First-principles data

According to GGA-PBEsol, NaCuIn2Se4 in C2 has a median energy of the optical transitions of 3.337 eV and an energy relative to the I-42m order of -4.705 meV/atom.
According to r2SCAN meta-GGA, BaZrSnO5 in C2/c has a median energy of the optical transitions of 8.907 eV.
At the G0W0+BSE level, Ga5H9 in I4mm (at 1 GPa) shows a median energy of the optical transitions of 5.784 eV.
According to TASK, BMg3N3 in P4/mmm (-2% biaxial strain in the (001) plane) has a median energy of the optical transitions of 9.350 eV.
At the r2SCAN meta-GGA level, cubic GeMg2 (-1% uniaxial strain along [001]) shows a median energy of the optical transitions of 3.270 eV, an energy relative to the unstrained cell of 0.883 meV/atom and a uniaxial stress, positive in tension of -1.205 GPa.
At the r2SCAN meta-GGA level, GeP2Zn in Fdd2 shows a median energy of the optical transitions of 4.476 eV.
According to r2SCAN meta-GGA, wurtzite-derived Mg2N3P (+0.75% uniaxial strain along [001]) has a median energy of the optical transitions of 9.912 eV, an energy relative to the unstrained cell of 0.236 meV/atom and a uniaxial stress, positive in tension of 1.137 GPa.
According to GGA-PBEsol, hexagonal WSi2 in P6222 (+1% uniaxial strain along [0001]) has a median energy of the optical transitions of 3.068 eV, an energy relative to the unstrained cell of 1.409 meV/atom and a uniaxial stress, positive in tension of 3.406 GPa.